Computed values

HSE06 ΔSCF run on SiO2-covered Si(001) (model #3), Si atom (bonded to 1 H at 1.51 Å and 3 Si at 2.35 Å; bonded to the added H; 5.0 Å into the Si from the interface) at a Si vacancy with added 3 H (charge -1; 3.3 Å into the Si from the interface) in a stack (remark: atoms' shifts narrowly missed their lab check; one small model of the interface; the frozen core made Si's shifts 12% too large in test molecules) finished: Si 2p CLS vs. the average BE inside defect-free Si = -0.49 eV
r2SCAN ΔSCF on HSE06 geometries run on N-incorporated SiO2 on the polar surfaces of 4H-SiC, Si atom (bonded to 3 O at 1.59 to 1.65 Å and 1 N at 1.72 Å; 3.5 Å from the defect's centre; 1.7 Å into the amorphous SiO2 from the interface at the Si face (0001) of 4H-SiC) at interstitial H (charge +1; 1.4 Å into the amorphous SiO2 from the interface at the Si face (0001) of 4H-SiC) in a stack (remark: atoms' shifts narrowly missed their lab check; one small model of the interface; the frozen core made Si's shifts 12% too large in test molecules; includes this model's interface dipole) finished: ΔBE(Si 2p) vs. the interior average of defect-free 4H-SiC = 2.45 eV
PBEsol ΔSCF on HSE06 geometries run on amorphous InGaZnO4 capped with amorphous SiO2 (model no. 2), Si atom (bonded to 4 O at 1.58 to 1.79 Å; 5.2 Å from the defect's centre; 4.5 Å into the amorphous SiO2 from the interface) at an O vacancy with added 2 H (charge +4; 0.2 Å into the amorphous SiO2 from the interface) in a stack (remark: atoms' shifts narrowly missed their lab check; one small model of the interface; atoms move off their sites; the passivant doesn't stay bonded at the defect; the frozen core made Si's shifts 12% too large in test molecules) finished: ΔE_B(Si 2p) relative to the same atom in the defect-free system = 3.18 eV, initial-state contribution to the Si 2p core-level shift relative to the same atom without the defect = 3.21 eV, ΔE_B^final(Si 2p), screening term only, vs. the same atom without the defect = -0.03 eV
r2SCAN ΔSCF on HSE06 geometries run on Si3N4 on Si(001), Si atom (bonded to 3 Si at 2.33 to 2.38 Å; 2.3 Å from the defect's centre; 2.6 Å into the Si from the interface) at interstitial H (charge -1; 1.0 Å into the Si from the interface) in a stack (remark: atoms' shifts narrowly missed their lab check; one small model of the interface; the frozen core made Si's shifts 12% too large in test molecules) finished: ΔE_B(Si 2p) relative to the same atom in the defect-free system = -0.88 eV